{"formula": "FeIrPt₆(100) surface", "sg": "I4/mmm, No. 139", "case": "7.7 Å slab", "xc": "HSE06 hybrid DFT", "remark": "doubtful", "workfunction [eV]": 5.31}
{"formula": "Mg₂SeI₂", "sg": "P3̄m1, No. 164", "xc": "optB86b-vdW", "hole eff. mass (directional harmonic avg.) [mₑ]": 0.515}
{"formula": "HfTaSe", "sg": "P4/nmm, No. 129", "case": "nanosheet, 2-layer", "xc": "HSE03", "near-Fermi-level density of states (DOS, window half-width ≈ 0.2 eV) [states/eV per atom]": 0.501}
{"formula": "VOF₂", "sg": "Pnn2, No. 34", "case": "Mn at the vanadium position, 1 in every 8 substituted", "xc": "r2SCAN meta-GGA", "ΔE_sub [eV]": 2.89}
{"formula": "PtAu4Ag", "sg": "Cmc21", "case": "(010) surface, 22.1 Å film", "xc": "HSE06 hybrid DFT", "remark": "doubtful: the cells may differ in a second way, such as a distortion that only some of them made, so their differences needn't come from the stated change", "workfunction [eV]": 4.87}
{"formula": "Ni₂HfGe₂(100) surface", "sg": "P4/nmm, No. 129", "case": "7.5 Å slab", "xc": "r2SCAN meta-GGA", "workfunction [eV]": 4.33}
{"formula": "Sc₃Pt₂(101̄0) surface", "sg": "P3̄m1, No. 164", "case": "15.7 Å slab", "xc": "WC", "workfunction [eV]": 3.78}
{"formula": "V₄CrMn", "sg": "P4/mmm, No. 123", "case": "neutral antisite Mn on the vanadium sublattice (next to 1 Cr, 4 Mn and 9 V), 24-atom simulation cell, with respect to the elemental phases", "xc": "r²SCAN+rVV10", "energy of formation [eV]": 0.38}